Within RPBE//rev-vdW-DF2, SiH3 adsorbed on the Ru(10-15) surface precovered with 8.9 × 10^14 O atoms/cm² (periodic surface cell of 1.35 square nanometres) (remark: the same calculation in rev-vdW-DF2 missed its lab check on clean surfaces; the layer rearranges into a higher form than its reference, and a lower one may exist; an adsorbed state may be short-lived; the search may have missed a lower arrangement of the layer) is found to have an E_ads − E_ads(clean surface), positive if weaker of 0.94 eV.

Within rev-vdW-DF2, MoO2Cl2/Si-terminated Mo3Si(110) with an Cl precoverage of 7.4 nm⁻² (periodic surface cell of 1.35 square nanometres) (remark: this method missed its lab check on clean surfaces; the layer rearranges into a higher form than its reference, and a lower one may exist; it may split as it lands) is found to have an E_ads − E_ads(clean surface), positive if weaker of 1.96 eV.

Within rev-vdW-DF2, CH3OH adsorbed on N(CH3)2-precovered Mo(110) with 4.5 N(CH3)2 per nm² (periodic surface cell of 1.12 square nanometres) (remark: this method missed its lab check on clean surfaces; it binds differently on the clean surface) is found to have an E_ads − E_ads(clean surface), positive if weaker of 0.54 eV.

Within RPBE//rev-vdW-DF2, Ir(hfac)(CO)2 adsorbed on Ir(111) precovered with 11.2 Al per nm² (1.61 nm² cell, hfac: hexafluoroacetylacetonate) (remark: the same calculation in rev-vdW-DF2 missed its lab check on clean surfaces; the surface itself rearranges; it may split as it lands; the search may have missed a lower arrangement of the layer; it binds differently on the clean surface) is found to have an E_ads − E_ads(clean surface), positive if weaker of -3.58 eV.